Computed values

Crystal & Symmetry & System & Functional & Remark & Result \\
\hline
ScAl$_2$N$_3$ & P3m1 & +1% uniaxial strain along [0001] & GGA-PBE & - & mean electron effective mass 1.16 m_e \\
L10 TiAl & - & -1.5% biaxial strain in the (001) plane & GGA-PBEsol & - & volume 15.6 Å³/atom \\
antifluorite Li$_2$S & Fm$\bar{3}$m & - & GGA-PBEsol & - & lowest optical phonon at the zone centre (negative if imaginary) 338.0 cm⁻¹; mean lattice thermal conductivity at 300 K 13.44 W/(m K); mean lattice thermal conductivity at 300 K with a single isotope of each element 14.01 W/(m K) \\
AlGa3P4 & P-43m & - & HSE06+D3(BJ) & doubtful: it includes the strain energy of another functional's geometry & energy of mixing from AlP and GaP in the F-43m structure 2.194 meV/atom \\